## Ba₂TaPbO₆ (No. 123)
r2SCAN results
D_calc: 8.150 g/cm^3
mean nearest-neighbor separation: 2.233 Å
length of lattice vector a: 4.221 Å
unit-cell edge length c: 8.676 Å
mean distance between the lead site and the 6 closest atoms: 2.210 Å

## Nb2HfO6 (C2/c)
r2SCAN results
D_calc: 7.062 g/cm^3
mean nearest-neighbor separation: 1.995 Å
length of lattice vector a: 16.05 Å
cell length b: 4.814 Å
unit-cell edge length c: 5.633 Å
conventional unit cell angle β: 96.02 degrees

## Ni₂Pd₂In₅Bi (No. 156)
r2SCAN results
D_calc: 9.413 g/cm^3
mean nearest-neighbor separation: 2.709 Å
length of lattice vector a: 4.521 Å
unit-cell edge length c: 11.10 Å
mean distance between the palladium site and the 11 closest atoms: 2.872 Å

## K2Ga2IBr5 (P1)
PBEsol results
D_calc: 3.774 g/cm^3
mean nearest-neighbor separation: 2.723 Å
length of lattice vector a: 7.357 Å
cell length b: 7.487 Å
unit-cell edge length c: 7.582 Å
mean distance between the gallium site and the 6 closest atoms: 2.831 Å

## ZnN6 (C2), at 6 GPa
r2SCAN results
D_calc: 3.127 g/cm^3
mean nearest-neighbor separation: 1.276 Å
d_min(Zn–first shell): 1.932 Å
longest Zn–X distance (X = first-shell neighbor): 2.063 Å
ΔV/V: -18.71 %

## HfTe₂ (No. 186)
r2SCAN+rVV10 results
D_calc: 7.635 g/cm^3
mean nearest-neighbor separation: 2.882 Å
length of lattice vector a: 3.977 Å
unit-cell edge length c: 13.78 Å
mean distance between the hafnium site and the 6 closest atoms: 2.883 Å

## BeZn₃S₃Se (No. 156)
PBEsol results
D_calc: 4.224 g/cm^3
mean nearest-neighbor separation: 2.252 Å
length of lattice vector a: 3.746 Å
unit-cell edge length c: 12.30 Å
mean distance between the beryllium site and the 4 closest atoms: 2.233 Å

## SrY₄S₅ (No. 166)
r2SCAN results
D_calc: 4.528 g/cm^3
mean nearest-neighbor separation: 2.785 Å
length of lattice vector a: 3.969 Å
unit-cell edge length c: 48.66 Å
mean distance between the sulfur site and the 6 closest atoms: 2.809 Å

## Ti₆TeS (No. 6)
r2SCAN results
D_calc: 5.531 g/cm^3
mean nearest-neighbor separation: 2.553 Å
length of lattice vector a: 7.079 Å
cell length b: 8.052 Å
unit-cell edge length c: 7.080 Å
conventional unit cell angle β: 94.23 degrees

## NaAuSe (Cmcm)
HSE06 results
D_calc: 6.328 g/cm^3
mean nearest-neighbor separation: 2.598 Å
length of lattice vector a: 5.745 Å
cell length b: 7.332 Å
unit-cell edge length c: 7.449 Å
mean distance between the sodium site and the 13 closest atoms: 3.532 Å

## Ti₂RuNiAs₂ (No. 122)
HSE06 results
D_calc: 7.204 g/cm^3
mean nearest-neighbor separation: 2.459 Å
length of lattice vector a: 5.724 Å
unit-cell edge length c: 11.41 Å
mean distance between the arsenic site and the 10 closest atoms: 2.706 Å

## Pd₉AlSn₂ (No. 123)
r2SCAN results
D_calc: 10.85 g/cm^3
mean nearest-neighbor separation: 2.768 Å
length of lattice vector a: 3.976 Å
unit-cell edge length c: 11.83 Å
mean distance between the palladium site and the 12 closest atoms: 2.804 Å